Simulation summary

Formula	Symmetry	Case	Method	Remark	Result	experiment
Sr3V2O8	R-3m	Sn substituting for V, 25% Sn	DFT (PBEsol)	doubtful: the cell's symmetry or starting geometry may have kept it from a lower structure	largest spin moment on one atom 0.290 μB	-
Cu2HgGeS2Te2	Fmm2	Zn substituting for Cu, 1 in 8	HSE06 hybrid DFT	-	density of states within about 0.4 eV of the Fermi level 0.121 states/eV per atom	-
Zn3Ga5	R-3m	neutral gallium monovacancy (V_{Ga}) (next to 2 Ga and 4 Zn), 32-site supercell, μ_Ga at the Ga-rich limit	DFT (PBEsol)	doubtful	formation energy 0.2 eV	-
Ti6Al2C	-	(111) film, about 14 Å thick (on the ordered crystal's own axes), with In for the outermost Al	DFT (PBEsol)	-	magnetic moment 0.0 μB/atom	-
Ti4SnBiN2 (11-20) surface	P-6m2	film 6.4 angstroms in thickness	HSE06 hybrid DFT	-	work function 3.8 eV	-
MnFePd3Ni3	P4mm	silver on the manganese site (Ag_{Mn}), on 1 of 4 sublattice sites	PET-OMat-S (machine-learned potential)	-	substitution energy 0.9 eV	-
RaIrPtO6	P312	-	r2SCAN meta-GGA	-	formation energy -1.3 eV/atom	-
LaPt3Sn	P4mm	neutral lanthanum self-interstitial (La_{i}), 30-atom supercell	DFT (PBEsol)	-	density of states within about 0.4 eV of the Fermi level 0.472 states/eV per atom	-
ScSb5Se6Te3	Cm	-	HISS	-	theoretical smallest direct gap 1.105 eV; hole mass (harmonic mean over directions) 0.277 m_e	-
Mg5S4Se	I4/mmm	Au substituting for Mg (next to 2 S and 4 Se), 1 in 25	DSH	-	theoretical widest gap near the Fermi level 1.498 eV; theoretical gap between filled and empty levels 0.000 eV	-
Ru3Ir2NiAl2	P4/mmm	-	DFT (PBEsol)	-	lowest optical phonon at the zone centre (negative if imaginary) 83.64 cm⁻¹	-
BaTa2Se5S	Cm	-	PET-MAD-S 1.6 (machine-learned potential)	-	highest zone-centre vibration of the computed cell 300.8 cm⁻¹	-
MnNi3	P63/mmc	-	r2SCAN+rVV10	-	magnetic moment 1.4 μB/atom	MnNi3 (Cu3Au(L1_2) type, ordered, Pm-3m): saturation moment per atom = 1.1 μB (extrapolated to 0 K, highest reported value)
orthorhombic KH2PO4	-	-	PBEsol+SOC	-	theoretical widest gap near the Fermi level 5.474 eV; theoretical gap between filled and empty levels 5.474 eV	KH2PO4 (I-42d): band gap = 7.0 eV (298 K)
AgCuTl2Cl6	I4/mmm	-	DFT (PBEsol)	-	density of states within about 0.4 eV of the Fermi level 0.244 states/eV per atom	-
MgPd3Au3	P63/m	-	PET-OMat-S (machine-learned potential)	-	lowest optical phonon at the zone centre (negative if imaginary) 61.40 cm⁻¹	-